Simulation summary

aqueous-phase scission of the zirconium–oxygen bond in Zr(OH)2F-OZr(OH)3 (a molecular model for ZrO2) by the HF2⁻ ion, 3 further explicit waters, etchant at 1 mol/L, a path on which the metal first binds the new group by ωB97M-V/SMD//B3LYP-D4 (remark: this method missed its lab check; the change with temperature is unreliable; the metal has fewer neighbors than in many solids, so may react far more easily than its film; the metal may hold too few waters; ωB97M-V's barriers on metals are below measured ones; forms with a further bridge, which can be much lower, were left out) -> ΔG‡ at 80 °C (maximum rise in G from the reactants or any prior minimum) 57.5 kJ mol⁻¹, log10(k_Eyring/s⁻¹) per bond at 80 °C with 1 mol/L etchant 4.4
amorphous InGaZnO4, O atom (bonded to 1 Ga and 2 Zn; to 1 In, 1 Ga and 1 Zn without the defect; 2.18 Å from the defect) at an O vacancy (charge +2; the missing O was bonded to 1 In, 1 Ga and 1 Zn; nearest metals Zn at 2.3 Å, In at 2.6 Å, Ga at 2.7 Å, Zn at 3.2 Å and In at 3.4 Å) by HSE06 on r²SCAN geometries (remark: such values missed their lab check; a learned potential made the glass) -> ¹⁷O NMR quadrupolar coupling parameter C_Q 4.74 MHz
alpha-aluminum oxide (R-3c), Ga–H complex (Ga_Al–H_i), charge +1 by r²SCAN (remark: such values missed their lab check) -> O 1s binding energy shift relative to defect-free bulk in the initial-state approximation (single atom 0.9 Å from the defect centre) 2.28 eV, O 1s binding energy shift relative to defect-free bulk in the initial-state approximation (single atom 1.8 Å from the defect centre) 0.66 eV, O 1s binding energy shift relative to defect-free bulk in the initial-state approximation (single atom 2.2 Å from the defect centre) 0.78 eV, O 1s binding energy shift relative to defect-free bulk in the initial-state approximation (single atom 2.3 Å from the defect centre) 0.64 eV, initial-state O 1s ΔBE referenced to the defect-free host (1 atom, distance to defect center 2.6 Å, algebraic minimum over 2 nonequivalent sites at that distance) 0.43 eV, initial-state O 1s core-level binding energy shift relative to the pristine crystal, averaged over 2 atoms at 2.6 Å from the defect center (higher value of 2 inequivalent site types at that distance) 0.74 eV
Cl adsorbed on clean RuAl(110), coverage 8.0 nm⁻², removal of one surface atom as AlCl3(g), 1.00 nm² cell by r²SCAN+rVV10 (remark: not checked against measurements; an upper bound; r2SCAN+rVV10's magnetism here may be an artefact) -> energy cost of removal at the easiest site found, with any ligands abstracted from the surface 4.43 eV
ligand loss on Mo(110) (Mo(acac)3* → Mo(acac)2* + acac*), acac: acetylacetonate by RPBE//rev-vdW-DF2 (remark: this method puts whole depositions too far uphill) -> reaction energy with each species adsorbed separately -0.50 eV
amorphous In-Ga-Zn oxide (In:Ga:Zn = 5:1:3), O atom (neighbours Zn at 1.97 Å (which has 4 O), In at 2.13 Å (5 O), In at 2.22 Å (4 O), In at 2.35 Å (6 O); 2.66 Å from the defect) at an O vacancy (charge 0; the missing O was bonded to 3 In and 1 Ga; nearest metals In at 2.0 Å, In at 2.1 Å, In at 2.3 Å, Ga at 2.6 Å and In at 3.5 Å) by r²SCAN ΔSCF (remark: not checked against measurements; a learned potential made the glass; it may ionize in a larger cell) -> O 1s chemical shift in binding energy, referenced to the average of all O sites in the defect-free film -0.13 eV
surface step SiCl3OC(CH3)(CHC(CH3)(O))* → SiCl2OC(CH3)(CHC(CH3)(O))* + Cl* on the Co/Si-terminated CoSi(100) surface by rev-vdW-DF2 (remark: this method missed its lab check; a lower, chelated state may have been missed) -> transition-state energy relative to the adsorbed reactant 0.65 eV
dissociation of adsorbed SiHF into adsorbed SiF and H on Mo/Si-terminated tetragonal MoSi2(110) by optB88-vdW//rev-vdW-DF2 (remark: not checked against measurements) -> reaction energy with each species adsorbed separately 0.11 eV